Simulation summary

PBEsol+U run on barium nickelate (space group No. 221) finished: DOS near E_F (about ±0.4 eV) = 0.598 states/eV per atom, maximum site-projected spin moment = 1.319 μ_B
PBEsol run on Sn3Si2Ge4C3 (space group No. 8) finished: DOS near E_F (about ±0.4 eV) = 0.077 states/eV per atom, shear modulus (VRH average) = 60.45 GPa, isotropic Young's modulus in the Voigt–Reuss–Hill (VRH) scheme = 149.4 GPa, maximum zone-centre phonon frequency ω_max of the modelled cell = 709.4 1/cm, SnGe2C–SnSi2C mixing energy (R3m endmembers as reference) = -34.94 meV/atom, Voigt-Reuss-Hill Poisson ratio ν_VRH = 0.236
AM05 run on InSnSb (indium tin antimonide) (space group No. 156) finished: DOS near E_F (about ±0.4 eV) = 0.381 states/eV per atom
HSE06 run on Ti3Ta3Al2C4 (titanium tantalum aluminum carbide) (space group No. 156) finished: DOS near E_F (about ±0.4 eV) = 0.246 states/eV per atom
r2SCAN+rVV10 run on Hf3TeSe (space group No. 63) finished: DOS near E_F (about ±0.4 eV) = 0.389 states/eV per atom
PBEsol run on tantalum diarsenide (space group No. 180) finished: DOS near E_F (about ±0.4 eV) = 0.520 states/eV per atom, maximum zone-centre phonon frequency ω_max of the modelled cell = 213.7 1/cm
PBEsol run on intermetallic Nb2Ru (space group No. 69) finished: DOS near E_F (about ±0.4 eV) = 0.888 states/eV per atom, maximum zone-centre phonon frequency ω_max of the modelled cell = 258.7 1/cm
r2SCAN run on Ti4GeSi7 (space group No. 99) finished: DOS near E_F (about ±0.4 eV) = 0.707 states/eV per atom
PBEsol run on Mg4CuAl (space group I422) finished: DOS near E_F (about ±0.4 eV) = 0.377 states/eV per atom, maximum zone-centre phonon frequency ω_max of the modelled cell = 318.0 1/cm
HSE06 run on intermetallic MgZrPd2 (space group No. 139) finished: DOS near E_F (about ±0.4 eV) = 0.526 states/eV per atom
BEEF-vdW run on intermetallic Fe2CuPt (space group No. 123) finished: DOS near E_F (about ±0.4 eV) = 0.682 states/eV per atom, spin polarisation in the vicinity of the Fermi level = -58.73 %, maximum site-projected spin moment = 2.872 μ_B
r2SCAN run on intermetallic IrAgSn4 (space group No. 123) finished: DOS near E_F (about ±0.4 eV) = 0.405 states/eV per atom, maximum zone-centre phonon frequency ω_max of the modelled cell = 163.6 1/cm
LDA run on WNbS2TeSe (space group No. 6) finished: DOS near E_F (about ±0.4 eV) = 0.410 states/eV per atom
vdW-DF-cx run on tetragonal diplatinum silicide finished: DOS near E_F (about ±0.4 eV) = 0.273 states/eV per atom
PBEsol run on Ta4P4TeSe3 (space group No. 5) (remark: doubtful: it relaxed to a cell whose proportions differ from the given one's by over 8%) finished: DOS near E_F (about ±0.4 eV) = 0.438 states/eV per atom, shear modulus (VRH average) = 77.14 GPa, isotropic Young's modulus in the Voigt–Reuss–Hill (VRH) scheme = 194.4 GPa, maximum zone-centre phonon frequency ω_max of the modelled cell = 363.8 1/cm, TaPSe–TaPTe mixing energy (Immm endmembers as reference) = 17.39 meV/atom, Voigt-Reuss-Hill Poisson ratio ν_VRH = 0.260
HSE06 run on intermetallic CoPt2Ni (space group No. 12) finished: DOS near E_F (about ±0.4 eV) = 0.315 states/eV per atom, spin polarisation in the vicinity of the Fermi level = -31.58 %, maximum site-projected spin moment = 2.483 μ_B
rev-vdW-DF2 run on Ga4AlBN2As4 (space group No. 8) finished: DOS near E_F (about ±0.4 eV) = 0.086 states/eV per atom
OFR2 run on intermetallic Ta4NiIr7 (space group No. 12), biaxial ε_∥ = -2%, (001) plane finished: DOS near E_F (about ±0.4 eV) = 0.563 states/eV per atom
HSE12 run on InGa4N4Sb (space group Cm) finished: DOS near E_F (about ±0.4 eV) = 0.079 states/eV per atom
r2SCAN+rVV10 run on Cu3C (copper carbide) (space group No. 167), keeping the Ni3C lattice finished: DOS near E_F (about ±0.4 eV) = 0.474 states/eV per atom
HSE06 run on intermetallic Ag3Pt5 (space group No. 38) finished: DOS near E_F (about ±0.4 eV) = 0.481 states/eV per atom
HSE12s+SOC run on intermetallic V6Mo3MnCr2 (space group No. 65), +1.2% strain applied along the [010] axis finished: DOS near E_F (about ±0.4 eV) = 0.597 states/eV per atom
SOGGA11 run on Nb3MoS8 (niobium molybdenum sulfide) (space group No. 160), biaxial ε_∥ = +3%, (0001) plane finished: DOS near E_F (about ±0.4 eV) = 0.703 states/eV per atom
PBEsol run on intermetallic Ca2Pt5AuAl4 (space group No. 65), +0.75% strain applied along the [001] axis (remark: doubtful) finished: DOS near E_F (about ±0.4 eV) = 0.315 states/eV per atom
SG4 run on intermetallic HfNbWAl9 (space group No. 42) finished: DOS near E_F (about ±0.4 eV) = 0.229 states/eV per atom
LDA (VWN) run on intermetallic CrCo2Ni2 (space group No. 12) (remark: doubtful) finished: DOS near E_F (about ±0.4 eV) = 1.404 states/eV per atom, spin polarisation in the vicinity of the Fermi level = -31.71 %, maximum site-projected spin moment = 1.281 μ_B
AM05 run on intermetallic NbV3W2 (space group No. 156) finished: DOS near E_F (about ±0.4 eV) = 1.145 states/eV per atom
LDA run on TaVN2 (tantalum vanadium nitride) (space group No. 157) (remark: doubtful) finished: DOS near E_F (about ±0.4 eV) = 0.239 states/eV per atom
LDA run on CaRu2S5O (space group No. 8) finished: DOS near E_F (about ±0.4 eV) = 0.453 states/eV per atom
BEEF-vdW run on Fe2CuAl3 (space group P4/mmm) finished: DOS near E_F (about ±0.4 eV) = 0.881 states/eV per atom, maximum site-projected spin moment = 0.000 μ_B
PBEsol run on CoPtNi2N (cobalt platinum nickel nitride) (space group No. 123) (remark: not the ground state) finished: DOS near E_F (about ±0.4 eV) = 1.410 states/eV per atom, maximum site-projected spin moment = 1.271 μ_B
WC run on intermetallic La3Zn2Ga (space group No. 123) finished: DOS near E_F (about ±0.4 eV) = 0.944 states/eV per atom